DFT results

r²SCAN gives MgAg4Zn4 in I4/mmm an imaginary part of the dielectric constant due to interband transitions at 0.5 eV of 61, an imaginary part of the dielectric constant due to interband transitions at 0.75 eV of 19, an imaginary part of the dielectric constant due to interband transitions at 1 eV of 18, an imaginary part of the dielectric constant due to interband transitions at 1.25 eV of 20, an imaginary part of the dielectric constant due to interband transitions at 1.5 eV of 20 and an imaginary part of the dielectric constant due to interband transitions at 2 eV of 11. r²SCAN predicts that Nb$_{2}$NiZn in P4/mmm, #123 has an imaginary part of the dielectric constant due to interband transitions at 0.5 eV of 62, an imaginary part of the dielectric constant due to interband transitions at 0.75 eV of 47, an imaginary part of the dielectric constant due to interband transitions at 1 eV of 38, an imaginary part of the dielectric constant due to interband transitions at 1.25 eV of 25, an imaginary part of the dielectric constant due to interband transitions at 1.5 eV of 23 and an imaginary part of the dielectric constant due to interband transitions at 2 eV of 20.